| crystal | symmetry | system | experimental value | method | result |
|---|---|---|---|---|---|
| CdHgS$_{2}$ | R-3m | indium on the mercury site, site fraction 1/7 | - | r2SCAN | lattice constant a 4.095 Å; lattice constant c 21.98 Å; mean distance from the doped site to its 2 nearest neighbours 2.419 Å; change in volume per atom 0.279 % |
| AgAl$_{3}$Cu | I4mm | - | - | mBEEF | theoretical band gap 0.0 eV |
| Ir$_{3}$RhV$_{6}$ | Amm2 | - | - | PBEsol | volume 13 Å³/atom |
| Ag3Cu | - | (0001) film, about 9 Å thick, with Zn for the outermost Ag | - | PBEsol | density of states within about 0.2 eV of the Fermi level 0.382 states/eV per atom |
| BiF$_{5}$Sr(110) slab | C2/c | 8.4 Å thin film | - | WC | ionization potential 7.1 eV |
| Cl$_{4}$Cs$_{2}$O$_{2}$Os | I4/mmm | - | - | PBEsol | theoretical band gap 1.5 eV |
| GeSi | P-4m2 | antimony on the germanium site (next to 4 Si), site fraction 1/32 | - | r2SCAN | lattice constant a 3.941 Å; lattice constant c 11.06 Å; mean distance from the doped site to its 4 nearest neighbours 2.578 Å; change in volume per atom 0.601 % |
| Ge$_{5}$S$_{2}$Se$_{2}$Te | R3m | - | - | HSE06 | theoretical band gap 0.5 eV |
| Cu$_{5}$Mg$_{4}$Zn | P4/mmm | neutral antisite magnesium on the zinc sublattice, supercell of 40 atoms | - | PBEsol | density of states within about 0.4 eV of the Fermi level 0.286 states/eV per atom |
| Sb$_{2}$SeSn$_{4}$Te | Fmm2 | neutral antimony vacancy, supercell of 32 atoms | - | r2SCAN | density of states within about 0.4 eV of the Fermi level 0.362 states/eV per atom |
| HfCu4Al | F-43m | Au substituting for Cu, 1 in 16 | - | HSE06 | substitution energy -0.1 eV |
| dinickel orthosilicate | Fd-3m | - | bulk modulus 223 GPa (γ, spinel, powder, isothermal, assumed K' = 4.0, hydrostatic X-ray compression) | rigid-ion Morse (force field) | bulk modulus 201 GPa |